First-principles data

[r²SCAN+rVV10] KCaCu2Sb2 (P-3m1), (11-22) surface: surface energy = 0.75 J/m²
[r²SCAN+rVV10] MgSn4Te5(001) surface (I4/m, tetragonal): surface energy = 0.30 J/m²
[r²SCAN] AlC2V3(10-11) surface (P6_3/mmc, hexagonal): surface energy = 2.39 J/m²
[r²SCAN+rVV10] α-lead fluoride(001) surface (Pnma, orthorhombic): surface energy = 0.39 J/m²
[r²SCAN+rVV10] Sr2HfTaO6 (P21/c), (001) surface: surface energy = 1.47 J/m²
[r²SCAN] ruthenium disulfide(101) surface (Pnnm, orthorhombic): surface energy = 1.06 J/m²
[r²SCAN+rVV10] trifluorosulfonium tetrafluoroborate(301) surface (I-4, tetragonal) (remark: perhaps lowered by a distortion): surface energy = 0.09 J/m²
[r²SCAN] Ga3NbRu4(321) surface (Im-3m, cubic): surface energy = 2.39 J/m²
[GGA-PBEsol] N4NbTi2(201) surface (Cmmm, orthorhombic): surface energy = 1.07 J/m²
[r²SCAN] Ge2SeS (Pmc21), (012) surface: surface energy = 0.23 J/m²
[r²SCAN+rVV10] nitrogen trifluoride(01-12) surface (R3m, rhombohedral): surface energy = 0.07 J/m²
[r²SCAN] tausonite (strontium titanate), (110) slab (remark: may be polar): surface energy = 3.70 J/m²
[r²SCAN+rVV10] Cs2Ge2Te5 (C2/c), (130) surface: surface energy = 0.21 J/m²
[r²SCAN+rVV10] Sc2Si2O7 (P43212), (102) surface (remark: perhaps lowered by a distortion): surface energy = 1.64 J/m²
[r²SCAN] As4FeMn5(31-1) surface (C2/m, monoclinic): surface energy = 0.83 J/m²
[GGA-PBEsol] C15 ZrV2 (Fd-3m), (311) surface: surface energy = 2.20 J/m²